Task: estimate the LAK on r²SCAN geometries result for an In atom (neighbours O at 2.10, 2.13, 2.15, 2.22 and 2.23 Å; nearest metal Ga at 2.99 Å; 4.42 Å from the defect) at an O vacancy (charge +1; the missing O was bonded to 3 In; nearest metals In at 1.8 Å, In at 2.1 Å, In at 2.3 Å, In at 3.1 Å and Ga at 3.3 Å) in amorphous oxide with a metal composition of In:Ga:Zn = 2:1:1 (remark: a learned potential made the glass; it may ionize in a larger cell; this form is never the stable one in HSE06).
Answer: net s spin on the atom (in its PAW sphere) 0.011 electrons, net p spin on the atom (in its PAW sphere) 0.007 electrons and net d spin on the atom (in its PAW sphere) 0.001 electrons